Calculations on monoclinic Ba8PdZn2 (space group C2/m) with r²SCAN yield a states at the Fermi level per eV per atom of its element (Ba 5d) of 0.90, a states at the Fermi level per eV per atom of its element (Pd 4d) of 0.10 and a states at the Fermi level per eV per atom of its element (Zn 3d) of 0.004.
Calculations on monoclinic SnMoO2 (space group P2/c) with r2SCAN+U yield a nearest neighbours (Mo–O) of 2.15 Å and a nearest neighbours (Sn–O) of 2.29 Å.
Calculations on tetragonal SrYRu2Si2 (space group P4mm) with r²SCAN yield a width of hyperbolic range of 0.00 eV and a mean interband ε2 from 800 to 2500 nm of 22.
Calculations on orthorhombic KPdUSe3 (space group Cmcm) with r2SCAN+rVV10 shifted to the HSE06 gap yield a refractive index at long wavelengths of 3.28, an electronic permittivity of 10.8, a refractive index at 589 nm of 2.15, a birefringence at long wavelengths of 1.084, a birefringence at 589 nm of 1.071 and an onset of direct absorption at 1 per μm of 0.96 eV.
With r2SCAN+rVV10, we obtain for orthorhombic CaYAgTe3 (space group Cmcm) a volume of 29.2 Å³ per atom.
Calculations on tetragonal Pd4CuInP (space group P4/mmm) with r²SCAN yield a permittivity at 633 nm (ε1) of -2.0 and a permittivity at 633 nm (ε2) of 20.
With r2SCAN+rVV10, we obtain for rhombohedral Ba2MgPd (space group R3m) a bulk modulus of 16 GPa.
Calculations on orthorhombic RbAgNpS3 (space group Cmcm) with r2SCAN+rVV10 yield a hole mass (along a) of 1.9 m_e, a hole mass (along c) of 2.2 m_e and a hole mass (along b) of 19 m_e.
Calculations on orthorhombic La2Ir3Al9 (space group Cmcm) with r²SCAN yield a states at Fermi level with spin-orbit coupling of 0.36 per eV per atom and a cohesive energy with spin-orbit coupling of 5.11 eV/atom.
Calculations on triclinic KSmHP3O10 (space group P-1) with r²SCAN yield a volume of 13.2 Å³ per atom.
Calculations on cubic holmium oxide with HSE (remark: 4f levels left out) yield a theoretical band gap of 5.53 eV. In experiments on it, the band gap is 5.3 eV.
Calculations on rhombohedral YbFeF6 (space group R-3) with r2SCAN+U yield an electron mass (along c) of 36 m_e.
Calculations on cubic WFe4Rh (space group F-43m) with r²SCAN yield a net moment of 1.53 μB per atom.
With HSE, we obtain for rhombohedral AuRhTe2 (space group R-3m) a theoretical band gap of 0.00 eV.
With r²SCAN, we obtain for orthorhombic Fe3Rh2Pt3 (space group Immm) (remark: metallic, and in good metals electrons carry most of the heat) a bulk over shear modulus of 2.61, a longitudinal sound speed of 4.84 km/s, a transverse sound speed of 2.43 km/s, a mean sound speed of 2.73 km/s, a Debye temperature of 337 K and a minimum lattice thermal conductivity of 0.93 W/(m K).
Calculations on orthorhombic LaCrGeO5 (space group Pbam) with r2SCAN+U yield an electron mass (along b) of 0.68 m_e, an electron mass (along a) of 1.3 m_e and an electron mass (along c) of 3.7 m_e.